DFT results

When a neutral La-on-Au antisite in La2AuGe (space group P4/mmm) (32-atom cell, from the pure elements) is calculated with DFT-HSE06 (remark: doubtful: it includes the strain energy of another functional's geometry), the defect formation energy is 2.54 eV. When a neutral P-on-As antisite in Ga2Al2P3As (space group C2) (32-atom cell, from the pure elements) is calculated with DFT-HSE06 (remark: doubtful: it includes the strain energy of another functional's geometry), the defect formation energy is -0.19 eV. When a neutral As vacancy defect (Vac_As) (site 1 of 2) in Nb4AsP3 (space group Pmm2, #25) (32-atom cell, chemical potentials of the pure elements) is calculated with vdW-DF3-opt2 (remark: doubtful: it includes the strain energy of another functional's geometry), the defect formation energy is 3.82 eV. We ran DFT-r2SCAN on the neutral O interstitial (O_i) in Ca2Au4AgAl3 (space group P-4m2, #115) (30-atom cell, chemical potentials of the pure elements) and found that its defect formation energy is -3.57 eV. When a neutral Pt vacancy defect (Vac_Pt) in Ti3Pt2Ga (space group P4/mmm, #123) (24-atom cell, chemical potentials of the pure elements) is calculated with DFT-HSE06 (remark: doubtful: it includes the strain energy of another functional's geometry), the defect formation energy is 3.52 eV. We ran rev-vdW-DF2 on a neutral As vacancy defect (Vac_As) (next to 4 Ga) in In3Ga2As2Sb3 (space group Imm2, #44) (30-atom cell, chemical potentials of the pure elements) (remark: doubtful: it includes the strain energy of another functional's geometry) and found that its defect formation energy is 2.22 eV. We ran DFT-r2SCAN on a neutral Au-on-In antisite (Au_In) in CaAu2In (space group Fm-3m, #225) (32-atom cell, chemical potentials of the pure elements) and found that its defect formation energy is 0.33 eV. We ran DFT-r2SCAN on a neutral Ba vacancy defect (Vac_Ba) in BaPd3Ga4 (space group P4/mmm, #123) (32-atom cell, chemical potentials of the pure elements) and found that its defect formation energy is 3.70 eV. We ran DFT-PBEsol on a neutral Zn vacancy (next to 3 S and 1 Te) in Mg2Zn4S5Te (space group P3) (36-atom cell, from the pure elements) and found that its defect formation energy is 3.67 eV. We ran optB86b-vdW on a neutral In self-interstitial (In_i) in La3Rh2In3 (space group P31m, #157) (24-atom cell, chemical potentials of the pure elements) (remark: doubtful: it includes the strain energy of another functional's geometry) and found that its defect formation energy is -0.43 eV. When a neutral Mg-on-La antisite (Mg_La) in Mg2LaAg (space group F-43m, #216) (64-atom cell, chemical potentials of the pure elements) is calculated with DFT-PBEsol, the defect formation energy is 1.22 eV. We ran DFT-PBEsol on a neutral O vacancy defect (Vac_O) (site 2 of 3) in Sr2AlBiO6 (space group P2_1/c, #14) (40-atom cell, chemical potentials of the pure elements) and found that its defect formation energy is 1.96 eV. We ran DFT-HSE06 on a neutral Pd vacancy defect (Vac_Pd) in Pt5Pd3 (space group R-3m, #166) (Pd-rich case, periodic cell with 32 atoms) (remark: doubtful: it includes the strain energy of another functional's geometry) and found that its defect formation energy is 0.81 eV. We ran DFT (LDA) on the neutral B interstitial (B_i) in LaAl4 (space group I4/mmm, #139) (La-rich case, periodic cell with 25 atoms) (remark: doubtful: it includes the strain energy of another functional's geometry) and found that its defect formation energy is 1.67 eV. We ran DFT-PBEsol on a neutral C-on-Si antisite (C_Si) (site 6 of 10) in GeSi13C2 (space group Cm, #8) (32-atom cell, chemical potentials of the pure elements) and found that its defect formation energy is 1.08 eV. When a neutral In-on-P antisite (In_P) in InGaPSb (space group I2_12_12_1, #24) (32-atom cell, chemical potentials of the pure elements) is calculated with PET-OMAD-S (machine-learned potential), the defect formation energy is 1.84 eV. When a neutral Cr vacancy defect (Va_Cr) in V2MoCr (space group P4/mmm, #123) (32-atom cell, chemical potentials of the pure elements) is calculated with r2SCAN+rVV10, the defect formation energy is 3.09 eV. We ran DFT-r2SCAN on a neutral S vacancy defect (Vac_S) (site 2 of 6) in NbSnPtS6 (space group P3m1, #156) (36-atom cell, chemical potentials of the pure elements) (remark: doubtful: it includes the strain energy of another functional's geometry) and found that its defect formation energy is 1.75 eV. When a neutral Rh-on-Nb antisite (Rh_Nb) in NbRh2Pt (space group P4/mmm, #123) (32-atom cell, chemical potentials of the pure elements) is calculated with DFT-PBEsol, the defect formation energy is 2.91 eV. When a neutral S vacancy (next to 2 Al and 1 Ga) in a sheet of GaAlS3 (20-atom cell, from the pure elements) is calculated with DFT-r2SCAN, the defect formation energy is 2.79 eV. We ran MACE-MPA-0 (machine-learned potential) on a neutral Fe vacancy in FeAlSi (space group I4mm) (27-atom cell, from the pure elements) and found that its defect formation energy is 2.12 eV. We ran DFT-PBEsol on a neutral Pb vacancy defect (Vac_Pb) (site 3 of 4) in Pb8S4Se3Te (space group P-1, #2) (32-atom cell, chemical potentials of the pure elements) and found that its defect formation energy is 2.25 eV. When a neutral Cs vacancy defect (Vac_Cs) in CsNa2Bi (space group R-3m, #166) (32-atom cell, chemical potentials of the pure elements) is calculated with PET-OMat-S (machine-learned potential), the defect formation energy is 1.03 eV. When a neutral Ge vacancy defect (Va_Ge) (next to 4 Ta, 4 V and 1 Zr) in ZrTaV2Ge2 (space group P4mm, #99) (24-atom cell, chemical potentials of the pure elements) is calculated with PET-OMAD-S (machine-learned potential), the defect formation energy is 3.94 eV.